Computed values

Compound & Space group & System & Functional & D(E) averaged from about 0.2 eV below to about 0.2 eV above EF [states/eV per atom] & Average band velocity magnitude at EF [10⁵ m/s] \\
\hline
HgSe2 & Fm-3m, cubic & on the lattice of ZnSe2 & DFT-LDA & 0.668 & 7.256 \\